First-principles data

Mn-site Ni (site 1 of 2) in YScMn₂CSi₂ in Cm (sublattice concentration 1/8) was studied in PET-OMat-S (machine-learned potential), where its substitution energy equals -0.1 eV.
Within GGA-PBEsol, Ru-site Si in B20 RuGe (sublattice concentration 1/16) is found to have a substitution energy of 1.5 eV.
Within GGA-PBEsol, Se-site Cl in Cu₂CdSnS₂Se₂ in Fmm2 (sublattice concentration 1/8) is found to have a substitution energy of 0.1 eV.
Within r²SCAN, In-site Ge in ScIn₂Hf₄N₇ in C2/m (sublattice concentration 1/4) is found to have a substitution energy of 0.8 eV.
Ir-site Mn in Y₂Ir₃Zn in R3̄m (sublattice concentration 1/12) was studied in r²SCAN, where its substitution energy equals 0.6 eV.
Zn-site P in perovskite ZnGeO₃ in Pnma (sublattice concentration 1/8) was studied in r²SCAN, where its substitution energy equals 3.7 eV.
Zr substituting for Pu in PuIr2 in Fd-3m (1 in 8) was studied in SevenNet-l3i5 (machine-learned potential), where its substitution energy equals -0.2 eV.
Sc substituting for Ti in Hf2TiSiC4 in P3m1 (1 in 4) was studied in GGA-PBEsol (remark: doubtful), where its substitution energy equals 1.2 eV.
Within MACE-MPA-0 (machine-learned potential), P substituting for Si in hexagonal WSi2 in P6222 (1 in 18) is found to have a substitution energy of 0.4 eV.
Within DFT-LDA, Cd-site Zn (site 5 of 6) in Cd₆Se₅Te in Pm (sublattice concentration 1/12) (remark: doubtful: it includes the strain energy of another functional's geometry) is found to have a substitution energy of -0.2 eV.
Within HSE, S-site O (next to 4 Sn and 2 Sr) in SrSnS₂ in Pmc2₁ (sublattice concentration 1/16) (remark: doubtful: it includes the strain energy of another functional's geometry) is found to have a substitution energy of -0.7 eV.
In-site Pb (12-fold site) in CaPt₂In₇ in Fmmm (sublattice concentration 1/21) was studied in GGA-PBEsol (remark: doubtful: it relaxed to a cell whose proportions differ from the given one's by over 8%), where its substitution energy equals 0.2 eV.
Within GAM, Ba-site Ca in Ba₂ZnSn in Fm3̄m (sublattice concentration 1/16) is found to have a substitution energy of 0.0 eV.
Within MACE-MPA-0 (machine-learned potential), La-site Ba in LaY₂AlC in P2/m (sublattice concentration 1/6) is found to have a substitution energy of 1.6 eV.
Co-site As in CsCl-type CoGa (sublattice concentration 1/16) was studied in r²SCAN (remark: doubtful: the cells may be in different spin or electronic states, so their differences needn't come from the stated change), where its substitution energy equals 2.1 eV.
Within r²SCAN, S-site Te in Pd₂AgS₃ in P3̄m1 (sublattice concentration 1/18) is found to have a substitution energy of 0.4 eV.
Within r²SCAN+rVV10, In-site Al in InGa₃As₂Sb₂ in C2 (sublattice concentration 1/4) (remark: doubtful: it includes the strain energy of another functional's geometry) is found to have a substitution energy of -0.3 eV.
Within GGA-PBEsol, In-site Ga (site 2 of 2) in Mg₁₂RhIn₃ in P4/mmm (sublattice concentration 1/6) is found to have a substitution energy of 0.1 eV.
Te-site Bi in Cu₃VS₃Te in R3m (sublattice concentration 1/4) was studied in GGA-PBEsol, where its substitution energy equals 1.6 eV.
Nb-site vanadium in L21 NbRu₂Al (sublattice concentration 1/8) was studied in r²SCAN, where its substitution energy equals 0.2 eV.
Li-site Pt (site 3 of 3) in β-Li₃TaO₄ (sublattice concentration 1/12) was studied in BEEF-vdW (remark: doubtful: it includes the strain energy of another functional's geometry), where its substitution energy equals 6.7 eV.
V substituting for Zr in HfZrIr6 in P4/mmm (1 in 4) was studied in HSE (remark: doubtful: it includes the strain energy of another functional's geometry), where its substitution energy equals 1.3 eV.
Sn substituting for Al (site 2 of 7) in Hf5Al11 in P4mm (1 in 22) was studied in OFR2 (remark: doubtful: it includes the strain energy of another functional's geometry), where its substitution energy equals 0.9 eV.
Within r²SCAN-L, Ga-site Cd in ZrAuGa₂ in P4/mmm (sublattice concentration 1/16) (remark: doubtful: it includes the strain energy of another functional's geometry) is found to have a substitution energy of 0.5 eV.